DFT results

Within HSE06 ΔSCF on r²SCAN+rVV10 geometries, a C atom (in C5H7O2; bonded to 3 H and C; one of 2 alike) of reacted acetylacetone (enol) (split into C5H7O2 (on La) and H (on O)) on bare hexagonal La2O3(0001) (coverage 0.83 per nm²) (remark: not checked against measurements; other products may be lower; a little less sure, as it converged slowly) is found to have a core-level C 1s binding-energy shift relative to C bonded to 3 H and C in gaseous Hacac, a mean over 2 such atoms of -1.07 eV.
Within r²SCAN molecular dynamics, one impact of a neutral 25 eV Ar atom on unsupported ML h-BN (at normal incidence, aimed 0.1 Å from the highest B, flight line 0.10 Å from B and 1.38 Å from N, both in the top level, 0 K slab, depth below the top host atom, with heights above it negative) (remark: one trajectory, not a mean) is found to have a kinetic energy (KE) of the substrate atoms at a simulation time of 1.2 fs of 0.00 eV, a kinetic energy (KE) of the substrate atoms at a simulation time of 7.1 fs of 0.00 eV, a kinetic energy (KE) of the substrate atoms at a simulation time of 13 fs of 0.02 eV, a kinetic energy (KE) of the substrate atoms at a simulation time of 19.1 fs of 0.51 eV, a kinetic energy (KE) of the substrate atoms at a simulation time of 24.4 fs of 4.80 eV and a kinetic energy (KE) of the substrate atoms at a simulation time of 32.8 fs of 13.01 eV.
the gas-phase protolysis RuHF4 + H2 → RuH2F3 + HF was studied in PW6B95-D3(BJ)//ωB97X-D3(BJ) (remark: the same calculation in ωB97M-V missed its lab check on activation energies; spin-contaminated), where its activation enthalpy at 298 K relative to the separated reactants on the doublet surface equals 181.1 kJ/mol.
Within r²SCAN+rVV10, a freestanding (011)-oriented ZrO2 thin film 8 cation layers thick, cut from the ferroelectric orthorhombic Pca2_1 phase (1 by 2 cell, polar axis c, positive face gains 1 F⁻ and negative face has as many O swapped out for F per 76 Å² cell) (remark: not checked against measurements; it may have no barrier to the lower form; only metastable; the k-mesh can miss a band edge) is found to have a bulk-based EA of the positively polarized surface of 2.88 eV.